compound; space group; system; method; result; experiment
rhombohedral Fe6Na7O13; R-3; -; r²SCAN+U; "density 4.02 g/cm³; ΔE vs. competing phases 107 meV per atom"; -
tetragonal CuEuSeF; P4/nmm; -; r2SCAN; "density 7.35 g/cm³; E_coh per atom 4.57 eV per atom"; -
tetragonal HfBa2O4; I4/mmm; -; r2SCAN; "density 7.34 g/cm³; E_coh per atom 6.54 eV per atom"; -
triclinic Sc7Ca3Ge4Si4; P1; -; PBE; "density 3.68 g/cm³; ΔE vs. competing phases 32 meV per atom; E_coh per atom 4.52 eV per atom; N(EF) 0.70 per eV per atom"; -
monoclinic Cu2LaKSb2; C2/m; -; LDA; "density 6.22 g/cm³; N(EF) 0.071 per eV per atom"; -
orthorhombic TlAtF6; Cmme; -; r2SCAN; "density 6.35 g/cm³; ΔE vs. competing phases -83 meV per atom"; -
tetragonal IrRhMn; P4/mmm; -; r2SCAN; "density 14.23 g/cm³; ΔE vs. competing phases 13 meV per atom; E_coh per atom 5.57 eV per atom; N(EF) 0.75 per eV per atom"; -
ScIn; Pm-3m; -; PBE; "density 5.86 g/cm³; E_coh per atom 3.64 eV per atom; N(EF) 0.63 per eV per atom"; -
trigonal NaHSe; P3_112; -; r2SCAN; "density 2.60 g/cm³; ΔE vs. competing phases 8 meV per atom; E_coh per atom 2.68 eV per atom"; -
monoclinic AgCrK4P3; P2_1/m; -; r²SCAN+rVV10; "density 2.80 g/cm³; ΔE vs. competing phases 36 meV per atom; E_coh per atom 2.80 eV per atom"; -
tetragonal RbO3; I4/mcm; -; r2SCAN; "density 2.95 g/cm³; ΔE vs. competing phases 48 meV per atom; E_coh per atom 2.98 eV per atom"; -
trigonal Fe4BaO7; P312; -; r2SCAN; "density 4.98 g/cm³; E_coh per atom 5.35 eV per atom"; -
Na5CoO4F2; P-1; -; r2SCAN; "density 2.95 g/cm³; ΔE vs. competing phases 44 meV per atom; E_coh per atom 3.82 eV per atom"; -
orthorhombic FeCoSiO4; Imma; -; r²SCAN+U; "density 4.98 g/cm³; ΔE vs. competing phases 15 meV per atom"; -
Cs2CaICl3; Cmcm; -; r²SCAN+rVV10; "density 3.41 g/cm³; ΔE vs. competing phases 24 meV per atom; E_coh per atom 3.72 eV per atom"; -
jadeite (AlNaSi2O6); C2/c; -; r2SCAN; "density 3.34 g/cm³; ΔE vs. competing phases -6 meV per atom; E_coh per atom 6.11 eV per atom"; density = 3.4 g/cm³ (jadeite, specific gravity of mineral)
triclinic FeNiNa2O4; P-1; -; r2SCAN; "density 4.58 g/cm³; ΔE vs. competing phases 40 meV per atom; E_coh per atom 4.41 eV per atom"; -
Rb2NaCuCl6; P-3m1; -; r²SCAN+rVV10; "density 2.94 g/cm³; E_coh per atom 3.10 eV per atom"; -
rhombohedral SnAs2Te4; R-3m; -; r²SCAN+rVV10; "density 6.35 g/cm³; E_coh per atom 2.86 eV per atom"; -
Ni4CuAs2; Pnnm; no spin; r2SCAN; "density 8.37 g/cm³; E_coh per atom 4.13 eV per atom; N(EF) 0.526 per eV per atom"; -
rhombohedral NeSi3O6; R-3m; -; r2SCAN; "density 2.19 g/cm³; ΔE vs. competing phases 18 meV per atom; E_coh per atom 5.81 eV per atom"; -
triclinic FeLaPbBaO6; P-1; -; r²SCAN+U; "density 7.57 g/cm³; ΔE vs. competing phases 50 meV per atom"; -
rock salt FeO; -; no spin; r²SCAN+U; density 6.87 g/cm³; FeO (wüstite, Fm-3m): density = 5.7 g/cm³
LiBH4; Cmc21; -; r2SCAN; "density 0.71 g/cm³; ΔE vs. competing phases 20 meV per atom; E_coh per atom 3.21 eV per atom"; LiBH4 (orthorhombic, Pnma): density = 0.66 g/cm³